Calculated properties

orthorhombic Ga₄PtNiY₂ [Amm2, no. 38] by DFT-r2SCAN -> mean Bader basin volume (Y) 15.2 Å³, mean Bader basin volume (Ni) 16.7 Å³, mean Bader basin volume (Pt) 24.2 Å³, mean Bader basin volume (Ga) 17.7 Å³